Computed values

Calculations on NbRh intermetallic (No. 123) with r²SCAN yield a Raman efficiency dS/dΩ of the most intense line of 0 ×10⁻⁹ per cm per sr and a spectrally integrated Raman efficiency (all bands) of 0 ×10⁻⁹ per cm per sr. Calculations on conduction-band electrons in CsSb2S4 (No. 2) with r2SCAN + spin-orbit coupling yield a peak relaxation-time-normalized power factor at room temperature of 6.1 ×10¹⁰ W/(m K² s), a peak relaxation-time-normalized power factor at 600 K of 14 ×10¹⁰ W/(m K² s) and a peak relaxation-time-normalized power factor at 900 K of 20 ×10¹⁰ W/(m K² s). Calculations on W3MoSe4S4 (P-6m2) with r2SCAN+rVV10 and r2SCAN yield a wavenumber of the most intense Raman band of 346 1/cm, an area percentage of the strongest Raman peak of 32, a Raman efficiency dS/dΩ of the most intense line of 1600 ×10⁻⁹ per cm per sr, a spectrally integrated Raman efficiency (all bands) of 5000 ×10⁻⁹ per cm per sr and a mean ε_∞ of 11.57. With r²SCAN, we obtain for gamma-P3N5 (Imm2) a largest ω_LO among the polar modes of 1297 1/cm. With HSE06 + spin-orbit coupling, we obtain for barium antimonide (BaSb3) (No. 12) a Seebeck coefficient S of the undoped material in its most conductive direction at room temperature of 9 μV/K, a Seebeck coefficient S of the undoped material in its most conductive direction at 600 K of 14 μV/K, a Seebeck coefficient S of the undoped material in its most conductive direction at 900 K of 12 μV/K, a 300 K undoped thermopower along the axis of second-highest σ of 2 μV/K, a 600 K undoped thermopower along the axis of second-highest σ of -6 μV/K and a 900 K undoped thermopower along the axis of second-highest σ of -19 μV/K. With r2SCAN+U, we obtain for scandium molybdenum fluoride (ScMoF6) (No. 225) a NN Sc–F separation of 2.01 Å and a NN Mo–F separation of 2.06 Å. Calculations on antifluorite Rb2S (Fm-3m) with HSE06 yield an ε_∞ of 2.92, a refr. index of 1.71, a refractive index anisotropy (Δn) of 0.000, a normal-incidence reflectance below the band gap of 0.068 and an electronic contribution to the polarizability of 10.7 Å³ per formula unit. Calculations on conduction-band electrons in AlPS4 (No. 112) with r2SCAN + spin-orbit coupling yield a S (900 K, doping 1e+18 cm⁻³) of -680 μV/K, a S (900 K, doping 1e+19 cm⁻³) of -482 μV/K, a S (900 K, doping 1e+20 cm⁻³) of -287 μV/K and a S (900 K, doping 1e+21 cm⁻³) of -116 μV/K.